Calculations on In2AgCuS4 in I-4, No. 82 with HSE (remark: doubtful: it includes the strain energy of another functional's geometry) yield a mixing enthalpy with respect to I-42d CuInS2 and I-42d AgInS2 of 6.749 meV/atom.